1. NaCdAs [Pnma], (001) surface, 8.0 Å film: DFT-PBEsol VBM depth below vacuum 3.2 eV
2. cubic CaB₁₂Sn [Fm-3m]: DFT (r2SCAN) unit cell dimension a 8.333 Å
3. rhombohedral beryllium cadmium zinc sulfide BeCd₂ZnS₄(11-20) [R3m], t_film = 9.6 Å: hybrid DFT (HSE06) electron affinity χ 3.6 eV
4. LaHf2Ir2 [I4/mmm], neutral Ir vacancy, 25-atom cell, from the pure elements: MACE-MPA-0 (machine-learned potential) energy of formation 3.7 eV